We ran HSE06 on r2SCAN+rVV10 geometries on a substrate-free Hf<sub>0.5</sub>Zr<sub>0.5</sub>O<sub>2</sub> film with a thickness of 2 cation layers, cut parallel to the (100) plane of the polar Pca21 crystal (spontaneous polarization along c, Hf/Zr/Hf/Zr plane sequence, top and bottom surfaces each with 2 H<sub>2</sub>O added per 26 Å²) (remark: not checked against measurements; sensitive to the arrangement of H) and found that its electron potential energy in vacuum outside the positive polar surface minus that outside the negative one is -0.16 eV. We ran ωB97X-D3(BJ) on the reactant complex of the gas-phase ligand exchange MoH2Cp2 + Al(CH3)2Cl → MoHCp2Cl + AlH(CH3)2 (singlet) and found that its S − ΣS(free reactants) at 298 K, 1 bar is -202.3 J/(mol K), its Mo–Al distance for the extra bond between the two reactants is 2.86 Å, its Mayer bond order of the additional Mo–Al bond between the two reactants is 0.32 and its Hirshfeld charge of the first reactant fragment is 0.44 e. We ran HSE06 on V_O–S complex near the a-Al<sub>2</sub>O<sub>3</sub>/a-InGaZnO<sub>4</sub> interface (0.6 Å from interface 1 on the amorphous Al<sub>2</sub>O<sub>3</sub> side) (remark: one site in one model; the passivant doesn't stay bonded at the defect) and found that its net spin magnetic moment in charge state +3 is 1 μ_B, its shortest bond length of the S atom, to O, charge state +3 is 1.617 Å, its atomic charge of S in the intrinsic atomic orbital basis, charge state +3 is 0.53 e and its Hirshfeld spin moment of the S atom carrying the most spin, charge state +3 is 0.62 μ_B. When the Lu vacancy on Al/Lu-terminated L12 Al3Lu(100) (ideal cut, lowest-energy termination) is calculated with r2SCAN (remark: not checked against measurements; uses lower magnetic states in which it wasn't relaxed; an unusually large prefactor, for which the harmonic approximation is untested), the frequency factor from Vineyard theory is 1800 THz. When diffusion of interstitial zinc in wurtzite GaN (path: the lowest for long-range travel within one plane, charge +2) is calculated with r2SCAN (remark: a rival form or path lies close; not checked against measurements), the E<sub>m</sub>(ΔV/V<sub>0</sub> = -1.5%, hydrostatic strain) is 1.148 eV, the E<sub>m</sub>(ΔV/V<sub>0</sub> = +1.5%, hydrostatic strain) is 0.998 eV, the hopping barrier for (001) biaxial strain of -2% is 1.171 eV, the hopping barrier for (001) biaxial strain of +2% is 0.968 eV, the diffusion barrier for the most favourable orientation under uniaxial [100] loading, strain -1% is 1.037 eV and the diffusion barrier for the most favourable orientation under uniaxial [100] loading, strain +1% is 1.022 eV. When the gas-phase reaction [Ba(OtBu)2]2 → 2 Ba(OtBu)2 is calculated with a collision-limit estimate on r2SCAN-D4//PBE0-D3(BJ) (remark: not checked against measurements), the upper bound on log10(k∞/s⁻¹) at 200 °C is -1.2, the upper bound on log10(k∞/s⁻¹) at 300 °C is 2.9 and the upper bound on log10(k∞/s⁻¹) at 400 °C is 5.8. We ran RPBE//r2SCAN+rVV10 on the reaction Hf* + Hacnac(g) → Hf(acnac)* + H* (on O) (acnac = 4-iminopent-2-en-2-olate) at a top Hf atom (originally bonded to 5 O) on bare amorphous HfO2 (1.19 nm² cell) (remark: not checked against measurements; one patch of a glass that a learned potential made) and found that its reaction energy of the ligand's uptake is -1.23 eV. We ran HSE06 on r2SCAN geometries on a Ga atom (bonded to 4 O; 3.40 Å from the defect) at interstitial H (charge +1; as a hydroxyl; nearest metals Zn at 2.5 Å, Zn at 2.5 Å, In at 2.7 Å, Zn at 2.7 Å and In at 3.0 Å) in amorphous 2:1:3 indium-gallium-zinc oxide (remark: such values missed their lab check; a learned potential made the glass; the sign means little, as η is near 1) and found that its ⁷¹Ga QCC (C_Q) is 17.1 MHz. When AlHMe2 adsorbed on bare Mo(110) (coverage 0.89 per nm², intact) is calculated with r2SCAN+rVV10 (remark: partly dissociated, with a bond stretched by over 18%; at best metastable, as a reacted form is lower in r2SCAN+rVV10), the shortest bond from adsorbate Al to surface Mo is 2.66 Å, the shortest bond from adsorbate C to surface Mo is 2.33 Å, the shortest bond from adsorbate H to surface Mo is 1.82 Å, the largest change in Al-C bond length on adsorption is 0.472 Å, the largest change in Al-H bond length on adsorption is 0.230 Å and the largest change in C-H bond length on adsorption is 0.048 Å. We ran dielectric-dependent range-separated hybrid r2SCAN on an adatom of Ti on the S face of free-standing Janus 2H-MoSSe monolayer (remark: such values missed their lab check) and found that its (2+/+) CTL above the VBM is 0.74 eV, its (2+/+) CTL below the CBM is 1.85 eV, its ε(+2/+1) − E<sub>vac</sub> is -5.59 eV, its (+/0) CTL above the VBM is 1.25 eV, its (+/0) CTL below the CBM is 1.35 eV and its ε(+1/0) − E<sub>vac</sub> is -5.09 eV. We ran harmonic transition-state theory on optB88-vdW//rev-vdW-DF2 on loss of one H atom from adsorbed CH<sub>3</sub>CH<sub>2</sub>CH<sub>3</sub> to the surface, forming CH<sub>3</sub>CH<sub>2</sub>CH<sub>2</sub>* and H*, on Al-terminated Al<sub>3</sub>Ti(110) (remark: the same calculation in rev-vdW-DF2 missed its lab check on barriers) and found that its log10(k<sub>1</sub>/s⁻¹), forward step, T = 200 °C is -4.6, its log10(k<sub>1</sub>/s⁻¹), forward step, T = 300 °C is -1.7, its log10(k<sub>1</sub>/s⁻¹), forward step, T = 400 °C is 0.3, its 300 °C reverse rate constant per site at unit coverages, log10(k/s⁻¹) is 3.2 and its log10 of the reactive sticking probability at 300 °C is -13.9. We ran r2SCAN on interstitial Pt in amorphous Ti<sub>37</sub>Al<sub>27</sub>C<sub>36</sub> (geometry-optimized from the largest cavities, site average) (remark: a learned potential made the glass) and found that its magnetic moment of Pt at the saddle point of the lowest-barrier hop is 0.0 μ_B and its minimum Pt–neighbour separation at the saddle point of the most facile hop is 2.31 Å. We ran rev-vdW-DF2//r2SCAN+rVV10 on H2 adsorbed on Ru(0001), with a full layer of H in fcc hollows (1.01 nm² cell) (remark: not checked against measurements) and found that its molecular ΔE<sub>ads</sub> (negative for binding) is -0.04 eV. We ran PW6B95-D3(BJ)//ωB97X-D3(BJ) on the reactant complex of the gas-phase abstraction Ir(EtCp)(chd) + H → Ir(cyclo[CH2CHCHCHCHCH])(EtCp) + H2 (doublet; chd: 1,3-cyclohexadiene) (remark: not checked against measurements) and found that its relative enthalpy at 298 K (vs. separated reactants) is -102.8 kJ/mol. When a parallel bilayer of SnS2 with its upper layer shifted 5/12 of the cell's long diagonal from AbC CaB stacking (sites lettered from the bottom, anions in capitals, AbC AbC is at 1/3) is calculated with r2SCAN+rVV10 (remark: not checked against measurements), the ΔE<sub>stack</sub> vs. AbC AbC is 9.89 meV per unit cell and the distance from the top atomic plane of the lower layer to the bottom atomic plane of the upper layer is 3.138 Å. We ran ωB97M-V//ωB97X-D3(BJ) on the gas-phase ion-pair formation e⁻ + ZrCp(NMe2)3 → ZrCp(NMe2)2⁺ + NMe2⁻ + e⁻ (remark: not checked against measurements) and found that its 0 K thermochemical threshold energy is 8.34 eV. We ran PBEsol (partly with r2SCAN force constants) + T-matrix and Boltzmann transport on a substitutional lead impurity at the silicon site in 4H-SiC (4H polytype, hexagonal Si site, neutral charge state, orientationally averaged) (remark: the same calculation in r2SCAN missed its lab check; rough, as it's largely extrapolated to long waves; from a small supercell, whose images affect the defect strongly) and found that its κ<sub>L</sub> at 300 K with 1 × 10²¹ defects/cm³ is 35.9 W/m-K. When O on P's site in zinc-blende InP [F-43m] (charge 0, spin 1/2, about Td symmetry, nucleus: P with 4 In at 2.56 Å, 7.23 Å from the atom with the most spin, mean of 12 alike, the higher in isotropic coupling's size of 2 such) is calculated with HSE06 (remark: the isotropic part lacks core polarization), the ³¹P principal hyperfine coupling constant (smallest in magnitude) is 2.71 MHz, the ³¹P principal hyperfine coupling constant (intermediate in magnitude) is 3.13 MHz and the largest-magnitude principal value of the ³¹P hyperfine tensor is 4.19 MHz. We ran HSE06 on Li<sub>2</sub>CuSn [F-43m] (DFT-r2SCAN optimised crystal structure) and found that its Sharvin conductance per unit area through the (001) plane is 0.665 ×10¹⁵ S/m², its Sharvin conductance per unit area through the (110) plane is 0.667 ×10¹⁵ S/m² and its Sharvin conductance per unit area through the (111) plane is 0.685 ×10¹⁵ S/m². When substitutional defect H_Se in an unsupported 2H-WSe<sub>2</sub> sheet one monolayer thick is calculated with dielectric-dependent range-separated hybrid r2SCAN (remark: such values missed their lab check), the (+/0) CTL above the VBM is 0.81 eV, the (+/0) CTL below the CBM is 1.77 eV, the ε(+1/0) − E<sub>vac</sub> is -4.96 eV, the (0/-) CTL above the VBM is 1.84 eV, the (0/-) CTL below the CBM is 0.74 eV and the ε(0/-1) − E<sub>vac</sub> is -3.93 eV. We ran ωB97M-V/SMD//B3LYP-D4 on the intermediate in the aqueous cleavage of the Si-Cl bond of SiCl2(OH)-Cl by HF (3 further explicit waters, etchant at 1 mol/L, associative path; at this point: adduct) and found that its Wiberg bond index of the Si–Cl bond to the leaving group is 0.59, its q<sub>IAO</sub>(central Si) is 1.48 e, its IAO partial charge of the leaving chlorine atom is -0.53 e and its WBI of the newly formed Si–F bond is 0.49. When a Si atom (bonded to H and 3 C) of intact adsorbed SiHMe3 on NiAl(110) (clean surface) (1.08 nm⁻² coverage) is calculated with r2SCAN on r2SCAN+rVV10 geometries, the atoms-in-molecules (AIM) charge on Si in the ground state is 2.72 e, the Bader charge on Si in the core-hole state, including the charge of the hole is 1.65 e and the increase in the adsorbate's Bader electron population with the core hole (an overestimate of the charge transfer) is 0.46. When free-standing 1T-HfS<sub>2</sub> monolayer with Ge at the S site is calculated with HSE06 (remark: such sites, shapes and spins missed their lab check), the Q<sub>B</sub>(Ge) at q = 0 is -0.57 e, the M<sub>tot</sub> (spin only, q = -1) is 1 μ_B, the separation between the Ge atom and its closest neighbour, Hf, for q = -1 is 2.62 Å, the Q<sub>B</sub>(Ge) at q = -1 is -0.89 e, the M<sub>tot</sub> (spin only, q = -2) is 0.0 μ_B and the separation between the Ge atom and its closest neighbour, Hf, for q = -2 is 2.59 Å. When the reaction HCl* → Cl* + H* on Si-terminated MnP-type RhSi(011) (axes b < a < c) is calculated with RPBE//rev-vdW-DF2 (remark: not checked against measurements), the reaction energy for separately adsorbed reactants and products is -1.33 eV.